B2 RhGa (Pm-3m) / r²SCAN / density of states N(E) averaged over approximately E_F ± 0.4 eV: 0.427 states/eV per atom